Calculated properties

[PET-OMat-S (machine-learned potential)] monoclinic GaAlSb2O8 in P2, (001) plane strained biaxially by -0.5%: energy relative to the unstrained cell = 0.581 meV/atom, mean in-plane stress, positive in tension = -1.763 GPa
[r2SCAN] rhombohedral ScLaO3 in R3c: bulk modulus = 134 GPa
[HSE06] Hf3TiC4 in Pmmm: theoretical band gap = 0.00 eV
[r2SCAN] tetragonal Au2CuAsTe4 in I-42m (remark: without LO-TO splitting): highest zone-center phonon = 180 cm⁻¹
[HSE06] LiAgSc2Te4 in I-4: theoretical smallest direct gap = 2.672 eV
[PBEsol] Ag2ZnSiSe4 in I-4: hole mass (harmonic mean over directions) = 0.278 m_e, shear modulus (Hill average) = 17.46 GPa, Young's modulus (Hill average) = 47.86 GPa, elastic constant C11 = 81.12 GPa, elastic constant C12 = 55.16 GPa
[MACE-MPA-0+D3(BJ) (machine-learned potential)] tetragonal Mg4Rb2KCsP4 in I4mm, +2% (100) biaxial strain, out-of-plane dimension fixed: energy relative to the unstrained cell = 5.231 meV/atom, mean in-plane stress, positive in tension = 1.530 GPa
[PET-OMat-S (machine-learned potential)] orthorhombic V3ZrC4 in Pmmm: shear modulus (Hill average) = 162.9 GPa, Young's modulus (Hill average) = 403.7 GPa, Poisson's ratio (Hill average) = 0.239, longitudinal speed of sound in a polycrystal = 8.869 km/s, transverse speed of sound in a polycrystal = 5.195 km/s, elastic Debye temperature = 794.8 K